Crystal & Case & Theory & Remark & Electronic adsorption energy ΔE_ads, exothermic negative [eV] \\
\hline
CF4 on GaN(0001) where each top Ga atom carries either NH2 (three in four) or NH3 (one in four) & adsorbed without dissociation, 0.95/nm² & RPBE-D3//r2SCAN+rVV10 & not checked against measurements; the slab has an unscreened polarization field & -0.12 \\